rhombohedral YGaB2O6 (space group #148) by DFT-HSE06 -> calculated Eg (direct) 7.192 eV, orientationally averaged effective hole mass (harmonic average) 2.128 m₀